Calculated properties

formula; space group; system; functional; (S²σ)_max for electron doping (CRTA, τ = 10 fs, T = 600 K) [μW/(cm K²)]; maximum n-type power factor along the best axis at 600 K (τ = 10 fs) [μW/(cm K²)]; n-type power factor anisotropy at 600 K (best-axis peak over worst-axis value at the same doping); CRTA Seebeck coefficient α at a p-type doping level of 10²¹ cm⁻³ and 600 K [μV/K]; inertial (conductivity) effective mass at 10²¹ holes/cm³ and 600 K [m_e]; Nv*K* at 600 K for a hole density of 10²¹ cm⁻³
cubic CsMgBr3; Pm-3m; temperature: 600, bands: hse06, doping: 21; Boltzmann transport at a constant relaxation time (r²SCAN's bands fitted to HSE06's, with spin-orbit coupling); 6.1; 6.1; 1.0; 159; 1.80; 2.5